{"compound": "InAl3N2As2", "space_group": "P3m1", "system": "-0.5% biaxial strain in the (11-20) plane", "method": "DFT-PBEsol", "unit-cell edge length a [Å]": 3.635, "cell parameter along the c axis [Å]": 12.07, "theoretical density [g/cm^3]": 4.469, "average nearest-neighbor distance [Å]": 2.154, "smallest first-neighbour distance of nitrogen [Å]": 1.877, "longest N–X distance (X = first-shell neighbor) [Å]": 2.173}
{"compound": "RuZn2Al6", "space_group": "P-62m", "method": "DFT-r2SCAN", "volume per atom [Å³/atom]": 15.1}
{"compound": "WCrMo₈", "space_group": "#2", "method": "RPA@r²SCAN", "E_form [eV per atom]": 0.02}
{"compound": "RaRbF₆", "space_group": "#200", "system": "uniaxial strain ∥ [001]: -2%", "method": "mBEEF", "calculated Eg [eV]": 0.00}
{"compound": "SiSn", "space_group": "P3m1", "system": "+1.2% biaxial strain in the (10-10) plane", "method": "SevenNet-0 (machine-learned potential)", "E(ε) − E(0) [meV per atom]": 1.323, "half-trace of the in-plane stress tensor (compression negative) [GPa]": 0.654}
{"compound": "Pd₄Mn₄Ge", "space_group": "#139", "system": "at the lattice parameters of Ag₄Pd₄Ge", "method": "DFT-HSE06", "density of electronic states g(E) within roughly 0.2 eV on either side of the Fermi level [states/eV per atom]": 0.303, "spin polarization near the Fermi level [%]": -17.17, "largest local spin magnetic moment μ_spin [μB]": 4.453}
{"compound": "InScY₂N₄", "space_group": "#65", "system": "uniaxial strain ∥ [010]: -3%", "method": "DFT-PBEsol", "remark": "without LO-TO splitting", "top zone-centre optical mode [1/cm]": 646}
{"compound": "AlGa₃P₂N₂", "space_group": "#38", "method": "PET-OMat-S (machine-learned potential)", "elastic Debye temperature θD [K]": 527.5}